## Gd4Zr3O12 (space group P-1)
DFT (r2SCAN) results
percentage change in lattice constant a for a volume change of 1%: 0.27
percentage b-axis strain at 1% volumetric strain: 0.29
Δc/c_0 in percent at a ΔV/V_0 of 1%: 0.44

## Pb2MnTeO6 (space group Fm-3m, no. 225)
r2SCAN+U results
elastic bulk modulus: 140 GPa